Calculated properties

1. bare W(110) surface, C atom (in CO; bonded to O, and to 3 W of the surface) of reacted Mo(CO)6 (split into C5MoO5 (on W) and CO (on W)), adsorption density 0.88 nm⁻²: r2SCAN ΔSCF on r2SCAN+rVV10 geometries (remark: not checked against measurements; other products may be lower) C 1s core-level shift (work function of the adsorbate-free surface added) with respect to C bound to O and Mo in gaseous molybdenum hexacarbonyl -3.22 eV, initial-state part of the C 1s shift (relative to C bonded to O and Mo in gaseous hexacarbonylmolybdenum, after adding the adsorbate-free surface's work function) -0.30 eV, final-state (screening) part of the C 1s shift (relative to C bonded to O and Mo in gaseous hexacarbonylmolybdenum, after adding the adsorbate-free surface's work function) -2.92 eV
2. bare Ru(0001) surface, C atom (in CO; bonded to O, and to Ru of the surface) of reacted COS (split into CO (on Ru) and S (on Ru)), adsorption density 0.99 nm⁻²: r2SCAN ΔSCF on r2SCAN+rVV10 geometries (remark: not checked against measurements; other products may be lower) C 1s core-electron binding energy shift (ΔCEBE) from the C with bonded neighbours O and S in COS vapour, once the pre-adsorption work function is added to the surface value -4.76 eV, initial-state part of the C 1s shift (relative to C bonded to O and S in gaseous COS, after adding the adsorbate-free surface's work function) -0.96 eV, final-state (screening) part of the C 1s shift (relative to C bonded to O and S in gaseous COS, after adding the adsorbate-free surface's work function) -3.80 eV
3. hydroxylated α-Al<sub>2</sub>O<sub>3</sub>(0001) (15.3 bridging OH/nm²), C atom (in C4H10Al; bonded to 3 H and C; one of 2 alike) of the adsorbed product of the step O-H* + AlEt3 → O-AlEt2* + C2H6, adsorption density 0.73 nm⁻²: r2SCAN ΔSCF on r2SCAN+rVV10 geometries (remark: not checked against measurements; the product may have lower forms) C 1s XPS chemical shift vs. C bonded to 3 H and one C in gaseous triethylaluminium -1.57 eV, initial-state part of the C 1s shift (relative to C bonded to 3 H and C in gaseous AlEt3) -0.75 eV, final-state (screening) part of the C 1s shift (relative to C bonded to 3 H and C in gaseous AlEt3) -0.82 eV
4. clean a-InGaZnO<sub>4</sub> slab, C atom (bonded to O and Co, and to O of the surface) of intact adsorbed CoCp(CO)2, adsorption density 0.86 nm⁻²: PBEsol ΔSCF on r2SCAN+rVV10 geometries (remark: not checked against measurements; one small patch, and a learned potential made the glass; a bond of the surface opens; less sure, as electrons probably drifted into a level that the hole pulls down) core-level C 1s binding-energy shift (relative to C bonded to O and Co in gaseous CoCp(CO)2) 0.34 eV
5. bare Rh(111) surface, C atom (in C2H6NSi; bonded to 3 H and N; one of 2 alike) of reacted SiH3(NMe2) (split into C2H6NSi (on Rh) and 3 × H (on Rh)), adsorption density 1.01 nm⁻²: PBEsol ΔSCF on r2SCAN+rVV10 geometries (remark: not checked against measurements; other products may be lower; the hole is probably overscreened in this small cell; a charge-transfer final state, so the main line may lie higher) core-level C 1s binding-energy shift (relative to C bonded to 3 H and N in gaseous SiH3(NMe2), after adding the adsorbate-free surface's work function) -0.51 eV
6. hydroxylated hexagonal La2O3(0001), with 10.0 OH per nm², C atom (in C6H18HfN3; bonded to 3 H and N; one of 6 alike) of the adsorbed product of the step O-H* + Hf(NMe2)4 → O-Hf(NMe2)3* + HNMe2, coverage 0.83 per nm²: PBEsol ΔSCF on r2SCAN+rVV10 geometries (remark: not checked against measurements; one of several forms of this termination; the surface is metastable, as it has a lower form; the product may have lower forms; a little less sure, as it converged slowly) C 1s XPS chemical shift vs. C bonded to 3 H and one N in gaseous tetrakis(dimethylamido)hafnium -2.10 eV
7. 0.5 ML O(3-fold hollow)/Mo(110)-(2×1), C atom (in C2H6Al; bonded to 3 H and Al; one of 2 alike) of reacted AlMe3 (split into C2H6Al (on O) and CH3 (on Mo)), adsorption density 0.89 nm⁻²: PBEsol ΔSCF on r2SCAN+rVV10 geometries (remark: not checked against measurements; other products may be lower) C 1s binding energy shift relative to C bonded to 3 H and Al in gas-phase trimethylaluminum, with the work function of the adsorbate-free surface added -1.07 eV
8. dried amorphous SiO<sub>2</sub> surface with strained, exposed Si and a free OH density of 1.4 nm⁻², C atom (bonded to 2 H and 2 C; C-C 1.52 Å) of intact adsorbed BuPO3H2, adsorption density 0.69 nm⁻²: r2SCAN ΔSCF on r2SCAN+rVV10 geometries (remark: not checked against measurements; one small patch, and a learned potential made the glass; the surface is metastable, as it has a lower form; at best metastable, as a reacted form is lower) core-level C 1s binding-energy shift (relative to C bonded to 2 H and 2 C in gaseous BuPO3H2, 1.52 and 1.52 Å from its heavy neighbours) 0.46 eV, initial-state part of the C 1s shift (relative to C bonded to 2 H and 2 C in gaseous BuPO3H2, 1.52 and 1.52 Å from its heavy neighbours) 0.95 eV, final-state (screening) part of the C 1s shift (relative to C bonded to 2 H and 2 C in gaseous BuPO3H2, 1.52 and 1.52 Å from its heavy neighbours) -0.49 eV
9. pristine bixbyite-type In<sub>2</sub>O<sub>3</sub>(111), C atom (in C3H9Si; bonded to 3 H and Si; one of 3 alike) of reacted SiMe3Cl (split into C3H9Si (on O) and Cl (on In)), adsorption density 0.56 nm⁻²: PBEsol ΔSCF on r2SCAN+rVV10 geometries (remark: not checked against measurements; other products may be lower) C 1s CLS (ref.: C bonded to 3 H and 1 Si in gas-phase TMSCl) -1.40 eV
10. diamond cubic Si [Fd-3m], C-O pair (C<sub>i</sub>–O<sub>i</sub>), charge 0, atom: C with 3 Si at 1.76 to 1.78 Å, part of the defect: r2SCAN ΔSCF (remark: such values missed their lab check; one k-point can split like atoms by about 0.3 eV) C 1s binding energy minus that of carbon substituting for silicon in charge state 0 -2.73 eV, initial-state term of ΔE<sub>B</sub>(C 1s) (reference: C on the Si site, defect charge 0) -2.84 eV, final-state relaxation contribution to the C 1s BE shift (reference: C on the Si sublattice at charge 0) 0.11 eV
11. clean TiN(100), C atom (bonded to 2 H, O and C) of intact adsorbed BuOH, adsorption density 0.86 nm⁻²: PBEsol ΔSCF on r2SCAN+rVV10 geometries (remark: not checked against measurements; the hole is probably overscreened in this small cell) core-level C 1s binding-energy shift (relative to C bonded to 2 H, O and C in gaseous BuOH, after adding the adsorbate-free surface's work function) -1.43 eV
12. clean RuAl(110), C atom (bonded to 3 H and In, and to Ru of the surface; one of 2 alike) of intact adsorbed InMe3, adsorption density 1.00 nm⁻²: r2SCAN ΔSCF on r2SCAN+rVV10 geometries (remark: not checked against measurements; at best metastable, as a reacted form is lower) E<sub>B</sub>(C 1s) + Φ(adsorbate-free surface) − E<sub>B</sub>(C 1s, C bonded to 3 H and In in gas-phase InMe3) -1.31 eV, initial-state part of the C 1s shift (relative to C bonded to 3 H and In in gaseous InMe3, after adding the adsorbate-free surface's work function) 1.35 eV, final-state (screening) part of the C 1s shift (relative to C bonded to 3 H and In in gaseous InMe3, after adding the adsorbate-free surface's work function) -2.66 eV